Simulation summary

With r²SCAN molecular dynamics, we obtain for the recoil ejection of Ru from the surface of clean Ru(0001) surface (topmost Ru, 9-fold coordinated to Ru atoms of the surface, recoiling along the outward normal with an initial 8.643 eV, lateral cell area 0.76 nm², 0 K, single MD trajectory) a backward pull on the Ru atom 137.6 fs into the trajectory of 0.87 eV/Å, a backward pull on the Ru atom 173.6 fs into the trajectory of 0.44 eV/Å and a backward pull on the Ru atom 215.6 fs into the trajectory of 0.21 eV/Å.